1. 4H-SiC, boron–oxygen defect pair (B$_{\mathrm{Si}}$–O$_{\mathrm{i}}$), 4H polytype, charge 0, spin 1/2, on the hexagonal site of Si, about C1 symmetry, nucleus: C with 4 Si at 1.87 to 1.89 Å, 2.83 Å from the atom with the most spin, mean of 2 alike: DD-PBE0 on HSE06 geometries isotropic ¹³C hyperfine coupling constant 25.0 MHz, b(¹³C) (where A∥ = a + 2b) 4.63 MHz, Voronoi atomic spin population ρ 0.044 electrons
2. diamond (C), substitutional magnesium, charge -1, spin 1/2, about C3v symmetry, nucleus: C with 4 C at 1.52 to 1.54 Å, 3.68 Å from the atom with the most spin, mean of 3 alike: DD-PBE0 on HSE06 geometries isotropic ¹³C hyperfine coupling constant 7.07 MHz, b(¹³C) (where A∥ = a + 2b) 1.54 MHz, Voronoi atomic spin population ρ 0.010 electrons